Calculated properties

[HSE06] 4H-SiC, oxygen–boron defect pair (O_C–B_Si), in its lowest form at each charge (remark: not checked against measurements): lowest principal value of the elastic dipole (positive if it expands the crystal) (charge 0) = -15.1 eV, middle principal value of the elastic dipole (positive if it expands the crystal) (charge 0) = -13.2 eV, highest principal value of the elastic dipole (positive if it expands the crystal) (charge 0) = 4.0 eV
[HSE06] HfO2 (Pca2_1), hydrogen–carbon defect pair (H_i–C_O), in its lowest form at each charge (remark: not checked against measurements): lowest principal value of the elastic dipole (positive if it expands the crystal) (charge -3, Fermi level at the valence band top) = 7.7 eV, middle principal value of the elastic dipole (positive if it expands the crystal) (charge -3, Fermi level at the valence band top) = 18.0 eV, highest principal value of the elastic dipole (positive if it expands the crystal) (charge -3, Fermi level at the valence band top) = 25.7 eV
[r²SCAN] monoclinic ZrO2 (P2_1/c), antimony substitutional on zirconium, in its lowest form at each charge (remark: not checked against measurements): lowest principal value of the elastic dipole (positive if it expands the crystal) (charge +1, Fermi level at the valence band top) = -8.0 eV, middle principal value of the elastic dipole (positive if it expands the crystal) (charge +1, Fermi level at the valence band top) = -1.4 eV, highest principal value of the elastic dipole (positive if it expands the crystal) (charge +1, Fermi level at the valence band top) = 5.6 eV
[DD-r2SCAN] diamond cubic Si, substitutional rhenium dopant, in its lowest form at each charge: lowest principal value of the elastic dipole (positive if it expands the crystal) (charge 0) = 0.7 eV, middle principal value of the elastic dipole (positive if it expands the crystal) (charge 0) = 0.7 eV, highest principal value of the elastic dipole (positive if it expands the crystal) (charge 0) = 2.2 eV
[HSE06] 2H-AlN, oxygen–carbon defect pair (O_N–C_N), in its lowest form at each charge (remark: not checked against measurements): lowest principal value of the elastic dipole (positive if it expands the crystal) (charge 0) = 3.0 eV, middle principal value of the elastic dipole (positive if it expands the crystal) (charge 0) = 4.3 eV, highest principal value of the elastic dipole (positive if it expands the crystal) (charge 0) = 5.2 eV
[r²SCAN] alpha-Al2O3 (R-3c), hydrogen–carbon defect pair (H_i–C_O), in its lowest form at each charge (remark: not checked against measurements): lowest principal value of the elastic dipole (positive if it expands the crystal) (charge -1, Fermi level at the valence band top) = 6.4 eV, middle principal value of the elastic dipole (positive if it expands the crystal) (charge -1, Fermi level at the valence band top) = 15.1 eV, highest principal value of the elastic dipole (positive if it expands the crystal) (charge -1, Fermi level at the valence band top) = 17.4 eV
[HSE06] HfZrO4 (Pc), hydrogen–magnesium defect pair (H_i–Mg_Hf), an ordered alloy, in its lowest form at each charge (remark: the pair may not be bound; not checked against measurements): lowest principal value of the elastic dipole (positive if it expands the crystal) (charge -3, Fermi level at the valence band top) = -0.6 eV, middle principal value of the elastic dipole (positive if it expands the crystal) (charge -3, Fermi level at the valence band top) = 12.1 eV, highest principal value of the elastic dipole (positive if it expands the crystal) (charge -3, Fermi level at the valence band top) = 15.1 eV
[DD-r2SCAN] alpha-quartz SiO2, antimony substitutional on silicon, in its lowest form at each charge (remark: not checked against measurements): lowest principal value of the elastic dipole (positive if it expands the crystal) (charge -1, Fermi level at the valence band top) = 0.3 eV, middle principal value of the elastic dipole (positive if it expands the crystal) (charge -1, Fermi level at the valence band top) = 2.1 eV, highest principal value of the elastic dipole (positive if it expands the crystal) (charge -1, Fermi level at the valence band top) = 19.7 eV
[r²SCAN] hexagonal GaN, lithium–boron defect pair (Li_Ga–B_Ga), in its lowest form at each charge (remark: not checked against measurements): lowest principal value of the elastic dipole (positive if it expands the crystal) (charge -1, Fermi level at the valence band top) = -15.8 eV, middle principal value of the elastic dipole (positive if it expands the crystal) (charge -1, Fermi level at the valence band top) = -12.4 eV, highest principal value of the elastic dipole (positive if it expands the crystal) (charge -1, Fermi level at the valence band top) = -11.8 eV
[HSE06] β-Ga2O3 (C2/m), carbon substitutional on oxygen, in its lowest form at each charge (remark: not checked against measurements): lowest principal value of the elastic dipole (positive if it expands the crystal) (charge 0) = -5.1 eV, middle principal value of the elastic dipole (positive if it expands the crystal) (charge 0) = 10.1 eV, highest principal value of the elastic dipole (positive if it expands the crystal) (charge 0) = 11.3 eV
[DD-r2SCAN] InGaZnO4 (P2/m), iron substitutional on gallium, with its cations ordered, in its lowest form at each charge (remark: the supercell may bias an open shell's anisotropy; not checked against measurements): lowest principal value of the elastic dipole (positive if it expands the crystal) (charge +1, Fermi level at the valence band top) = -0.1 eV, middle principal value of the elastic dipole (positive if it expands the crystal) (charge +1, Fermi level at the valence band top) = 1.0 eV, highest principal value of the elastic dipole (positive if it expands the crystal) (charge +1, Fermi level at the valence band top) = 2.2 eV